Simulation summary

crystal; symmetry; case; method; WF [eV]; lab value
rutile WO2; P42/mnm; (001) surface plane, 5.3 Å thick; DFT (PBEsol); 3.77; WO2 (P21/c): work function = 4.95 eV